Simulation summary

rev-vdW-DF2 run on NH3* → NH2* + H* on Mo(110) already carrying 6.2 × 10¹⁴ I adatoms/cm², cell cross-section 1.12 nm^2 (remark: this method missed its lab check on clean surfaces' barriers; any barrier to entering the layer is left out) finished: apparent activation energy relative to the gas-phase reactant = 0.12 eV
DD-r2SCAN run on β-gallium oxide, Os replacing Ga (Os_Ga), 6-fold O-coordinated Ga site, mean distance 2.00 Å, total magnetic moment 3 μB for q = +2 and 2 μB for q = +1 (remark: such values missed their lab check) finished: structural relaxation energy of the q = +2 state from the atomic positions of the q = +1 state = 0.91 eV, Huang–Rhys factor S for relaxation in charge state +2 from the geometry of charge state +1 = 17, effective phonon energy ħΩ in charge state +2, along the +2/+1 configuration coordinate = 48 meV, structural relaxation energy of the q = +1 state from the atomic positions of the q = +2 state = 0.94 eV, Huang–Rhys factor S for relaxation in charge state +1 from the geometry of charge state +2 = 17, effective phonon energy ħΩ in charge state +1, along the +2/+1 configuration coordinate = 48 meV
DFT-HSE06 run on monoclinic zirconia [P2_1/c, no. 14], Pd replacing Zr (Pd_Zr), charge -1, spin 1/2, about C1 symmetry, nucleus: O with 1 Pd at 2.14 Å and 3 Zr at 2.16 to 2.27 Å, 2.14 Å from the atom with the most spin finished: smallest-magnitude principal value of the ¹⁷O hyperfine tensor = -6.50 MHz, intermediate-magnitude principal value of the ¹⁷O hyperfine tensor = -6.72 MHz, ¹⁷O HFC principal value A_ii (greatest in magnitude) = -16.1 MHz, core contribution to the ¹⁷O Fermi contact term = 1.88 MHz
LAK on r2SCAN geometries run on amorphous In-Ga oxide (In:Ga = 3:1), O atom (bonded to 3 In and 1 Ga; 3.50 Å from the defect) at an O vacancy (charge 0; the missing O was bonded to 3 In; nearest metals In at 1.6 Å, In at 1.8 Å, In at 2.3 Å, Ga at 3.6 Å and In at 3.8 Å) (remark: such values missed their lab check; a learned potential made the glass) finished: nuclear quadrupole coupling constant C_Q of ¹⁷O = 2.83 MHz